Formula & Space group & Case & Functional & Remark & Result & lab value \\
\hline
CsGe3As3 & Pnma, orthorhombic & - & r²SCAN+rVV10 & - & ΔEf -0.28 eV per atom & - \\
Ba8P5H & I-4, tetragonal & (100) facet & r²SCAN+rVV10 & perhaps lowered by a distortion & specific surface energy 0.80 J m⁻² & - \\
Fe2Mn3Si3 & P6_3/mcm, hexagonal & - & r2SCAN & - & energy by which the lowest altermagnetic ordering is favored over its best non-AM competitor -270.6 meV per magnetic atom & - \\
HfFe6Ga6 & Immm & (011) surface & r2SCAN & - & vacuum work function 4.22 eV & - \\
Ta2Fe4O9 & Cc, monoclinic & - & r²SCAN+U & - & crystal density 7.15 g/cm³; ΔE vs. competing phases 3 meV atom⁻¹ & - \\
Mn3Rb2S4 & Ibam, orthorhombic & - & r2SCAN & - & magnetic moment 0.00 Bohr magnetons per atom & - \\
LiI & Fm-3m, cubic & - & r2SCAN & - & bulk modulus K 21 GPa & bulk modulus 17 GPa (298 K) \\
Co3Mn5 & Im-3m, cubic & - & r2SCAN & - & magnetic moment 1.75 Bohr magnetons per atom & - \\
Zr2S3 & C2/m & (131) surface & PBEsol & - & vacuum work function 3.99 eV & - \\
MoO2 & Pnma, orthorhombic & - & r²SCAN+U & - & maximum local magnetic moment 1.24 μB; magnetization 0.65 T; magnitude of the spin polarization at the Fermi level 100 %; energy advantage of parallel spin alignment over the best alternative arrangement 22 meV per magnetic atom & - \\
CrGe & P2_13, cubic & - & r2SCAN & - & magnetic moment 0.00 Bohr magnetons per atom & - \\
In2Bi5O12 & C2/m, monoclinic & - & r²SCAN+rVV10 & - & cell volume per atom 14.3 Å³ per atom & - \\